Computed values

## LaCoPO [#129]
r2SCAN + spin-orbit coupling results
anisotropy constant K: -0.16 MJ/m³
MCA energy: -0.067 meV per magnetic atom

## HgGaSCl [#156]
r2SCAN+rVV10 results
electric field gradient V$_{zz}$ at Hg: 4.85 ×10²¹ V/m²
η$_Q$(Hg): 0.00
size of the Hg NMR quadrupolar coupling C$_Q$: 45.4 MHz
highest zero-field quadrupole resonance frequency of the Hg nuclei: 22.7 MHz

## ScZrCr$_4$ [#119]
r2SCAN meta-GGA results
remark: The state that began with all its spins parallel has lost its moments, and lies 178 meV per spin above this order in r2SCAN, which is far less than parallel spins do in the model. So its spins don't follow the model, and none of these values can be relied on
antiferromagnetic-to-paramagnetic transition temperature: 620 K
maximum magnon velocity v$_{max}$: 99 km/s

## tetragonal AlInP$_2$ (001) [zincblende (100)] on a cubic AlAs (100) substrate, fit 2
HSE06 hybrid DFT results
remark: not checked against measurements
conduction band offset (AlInP$_2$ relative to AlAs): 0.09 eV

## Fr$_3$CaMn$_2$F$_9$ [#164]
r2SCAN + spin-orbit coupling results
Mn orbital moment for magnetization along the c axis: 0.002 Bohr magnetons
local orbital moment on Mn for spin quantisation along the a axis: 0.002 Bohr magnetons

## K$_3$Sr$_2$IrO$_6$ [#12]
r2SCAN meta-GGA results
size of the Ir NMR quadrupolar coupling C$_Q$: 414 MHz
highest zero-field quadrupole resonance frequency of the Ir nuclei: 207 MHz

## Ru2Ge3 [Pbcn]
HSE06 hybrid DFT results
undoped conductivity σ divided by scattering time τ at 600 K: 0.0019 ×10¹⁸ per Ω m s
undoped conductivity σ divided by scattering time τ at 900 K: 0.055 ×10¹⁸ per Ω m s

## CaGa$_2$S$_4$ [#66], conduction electrons
HSE06 + spin-orbit coupling results
Seebeck coefficient at 300 K and a carrier concentration of 1e+21 cm⁻³: -34 μV K⁻¹

## Rb$_2$MgPaS$_4$ [#10]
r2SCAN+rVV10 results
occupied S 3p band center relative to the valence band maximum: -3.51 eV

## Rb$_2$LiLa(BO$_3$)$_2$ [#14], temperature: 300 K
r2SCAN meta-GGA results
percent 4-phonon contribution to τ⁻¹ of heat-carrying phonons: 8
coherence contribution to lattice thermal conductivity in percent: 32

## MgIrPdZn [#47]
r2SCAN meta-GGA results
size of the Ir NMR quadrupolar coupling C$_Q$: 140 MHz
highest zero-field quadrupole resonance frequency of the Ir nuclei: 74.1 MHz

## HgZnS2 [Pna21]
r2SCAN meta-GGA results
electric field gradient V$_{zz}$ at Hg: 2.53 ×10²¹ V/m²
η$_Q$(Hg): 0.80
size of the Hg NMR quadrupolar coupling C$_Q$: 23.7 MHz
highest zero-field quadrupole resonance frequency of the Hg nuclei: 13.1 MHz

## AgTa$_2$Se$_2$S$_4$ [#12]
r2SCAN+rVV10 results
first-neighbor distance r(Ta–S): 2.48 Å
first-neighbor distance r(Ag–S): 2.49 Å
first-neighbor distance r(Ag–Se): 2.59 Å

## Ba3Sr3Sb2N2 [P63/mmc]
HSE06 + spin-orbit coupling results
Seebeck coefficient S$_a$ of the undoped material at 600 K: 91 μV K⁻¹
Seebeck coefficient S$_a$ of the undoped material at 900 K: -19 μV K⁻¹

## PbMgOsO6 [P312]
r2SCAN meta-GGA results
highest zero-field quadrupole resonance frequency of the Mg nuclei: 0.106 MHz

## SrPtZn$_2$Sn [#44]
r2SCAN meta-GGA results
electric field gradient V$_{zz}$ at Pt: 11.6 ×10²¹ V/m²
η$_Q$(Pt): 0.16

## K2AlF5·H2O [Cmcm], Ba on K's site, in the growth that favours it most
r2SCAN with HSE06 band edges results
defect formation enthalpy with the Fermi energy at midgap: 0.61 eV

## LiB$_6$C [#38], mobile holes (h⁺)
HSE06 + spin-orbit coupling results
maximum power factor per unit relaxation time (PF/τ) at 300 K: 17 ×10¹⁰ W/(m K² s)
maximum power factor per unit relaxation time (PF/τ) at 600 K: 49 ×10¹⁰ W/(m K² s)
maximum power factor per unit relaxation time (PF/τ) at 900 K: 82 ×10¹⁰ W/(m K² s)

## ZrCuAuAl [#186]
r2SCAN meta-GGA results
electric field gradient V$_{zz}$ at Au: -0.72 ×10²¹ V/m²
η$_Q$(Au): 0.00
size of the Au NMR quadrupolar coupling C$_Q$: 9.53 MHz
highest zero-field quadrupole resonance frequency of the Au nuclei: 4.77 MHz

## ordered Mg$_{0.25}$Zn$_{0.75}$O [#8], native O interstitial
r2SCAN with HSE06 band edges results
remark: further charges may be stable
(0/2−) charge transition level below the CBM: 0.54 eV

## ScCrP [#189]
r2SCAN + spin-orbit coupling results
anisotropy constant K: 0.028 MJ/m³
MCA energy: 0.0078 meV per magnetic atom

## NbCoAuZn [#99]
r2SCAN meta-GGA results
size of the Co NMR quadrupolar coupling C$_Q$: 5.95 MHz
highest zero-field quadrupole resonance frequency of the Co nuclei: 1.27 MHz
electric field gradient V$_{zz}$ at Au: -11.3 ×10²¹ V/m²
η$_Q$(Au): 0.00
size of the Au NMR quadrupolar coupling C$_Q$: 150 MHz
highest zero-field quadrupole resonance frequency of the Au nuclei: 74.8 MHz

## C$_{14}$H$_{10}$Au$_2$CuN$_6$ [#14]
r2SCAN+rVV10 results
electric field gradient V$_{zz}$ at Au: -93.3 ×10²¹ V/m²
η$_Q$(Au): 0.05

## P41212 SiO2(001) on P41212 TeO2(100)
r2SCAN+rVV10 results
work of interfacial separation: 1.45 J/m²